{"compound": "Sr2Cu(AsO4)2", "space_group": "No. 12", "method": "DFT (PBEsol)", "maximum local magnetic moment [μ_B]": 0.57, "magnetization [T]": 0.00, "E(lowest non-FM order) − E(FM) [meV per magnetic atom]": -32}
{"compound": "Y6In3O2", "space_group": "No. 139", "method": "DFT (r2SCAN)", "surface energy of the most stable facet and termination [J/m^2]": 0.70, "work function of the most stable termination of the lowest-energy surface [eV]": 3.16}
{"compound": "NiPt2P6", "space_group": "P-3", "method": "DFT (r2SCAN)", "calculated E_gap [eV]": 0.00}
{"compound": "Zr2NbTe2", "space_group": "I4/mmm", "method": "r2SCAN+rVV10", "incompressibility [GPa]": 56}
{"compound": "V5S9", "space_group": "C2/m", "method": "DFT (r2SCAN)", "maximum local magnetic moment [μ_B]": 1.55, "magnetization [T]": 0.32, "magnitude of the spin polarization at the Fermi level [%]": 100, "E(lowest non-FM order) − E(FM) [meV per magnetic atom]": 8}
{"compound": "NaBa2Ca2B3N6", "space_group": "No. 12", "method": "hybrid DFT (HSE06)", "calculated E_gap [eV]": 3.47}
{"compound": "ScHf3C4", "space_group": "No. 11", "method": "DFT (r2SCAN)", "V/N [Å3/atom]": 12.9}
{"compound": "RbNaCa2I6", "space_group": "No. 12", "method": "r2SCAN+rVV10", "modulus of rigidity [GPa]": 6, "elastic modulus [GPa]": 16}